DFT results

At the DFT-LDA level, wurtzite GeSi (at 4 GPa) shows a H − HZB of 10.73 meV atom⁻¹.